Simulation summary

PBEsol run on Zn2HfSnN4 (Pc) finished: enthalpy of formation = -0.51 eV/atom
r2SCAN run on Nd7ThB48 (Pm-3m) finished: reflectance difference between polarizations at 555 nm = 0 points
r2SCAN run on Li3Ca2NbP4 (P-3m1) finished: B0 = 51 GPa
r2SCAN+U run on Cu2MoO4 (R-3) finished: computed energy band gap = 2.07 eV
r2SCAN+rVV10 run on Os4Te3Se5 (P1) finished: atomic volume = 19.3 A^3/atom
phonons at Γ and the response to a field (r2SCAN) run on CuZn2Au3Si2Te8 (P2) finished: static relative permittivity supplied to AMSET = 7.0, effective polar-mode energy Epo = 21 meV
HSE06 run on Mn3NbO8 (P1) (remark: the magnetic order is undecided) finished: largest atom-resolved magnetic moment = 3.27 Bohr magnetons, saturation magnetization = 0.20 T, E(lowest non-FM order) − E(FM) = -12 meV per magnetic atom
r2SCAN run on NiFe2Al2Te3 (P-3m1) finished: largest atom-resolved magnetic moment = 2.89 Bohr magnetons, saturation magnetization = 0.00 T, absolute value of the spin polarization at EF = 0.00 %, E(lowest non-FM order) − E(FM) = -35 meV per magnetic atom
Boltzmann equation in PET-MAD, on a structure that the potential relaxed and DFT didn't run on calcium orthostannate (Pbca), temperature: 300 finished: proportion of lattice thermal conductivity due to interband phonon tunnelling at 300 K (Boltzmann transport, machine-learned interatomic potential) = 9.76 %, 4ph share of the total scattering rate of heat-carrying phonons at 300 K (phonon BTE with an ML potential) = 6.0 %, MLIP-BTE mean free path Λ50 at 50% thermal conductivity accumulation at 300 K = 30.0 nm, MLIP lattice thermal conductivity in the a direction at 300 K from the phonon BTE = 6.48 W/(m K), κL along b at 300 K (BTE, MLIP) = 6.11 W/(m K), κL along c at 300 K (MLIP-BTE) = 5.90 W/(m K)
a thermal average over PBEsol's bands (fitted to HSE06's) run on molybdenum disulfide (P63/mmc) finished: HSE06 hole conductivity mass m*_cond = 0.633 m_0
r2SCAN run on Cr4RuC4 (R3m) finished: atomic volume = 8.9 A^3/atom
r2SCAN run on Ta5NiGa3 (P63/mcm) finished: mass density = 13.59 g/cm³, decomposition energy (negative if stable) = 89 meV atom⁻¹, energy of cohesion = 6.15 eV/atom, total DOS at the Fermi energy = 0.59 per eV per atom